Computed values

According to r2SCAN meta-GGA, AgAlGe (Ima2, No. 46) has an α_sol (flat surface) of 24 %, a plasmonic figure of merit −ε′/ε″ at 633 nm of 0.72, a reflectivity R(λ = 633 nm) of 75 %, a visible light transmittance of a film 10 nm thick of 13 %, an absolute reflectance anisotropy between polarizations at 633 nm of 12 points and an average interband ε_2 from 800 to 2500 nm of 75.6.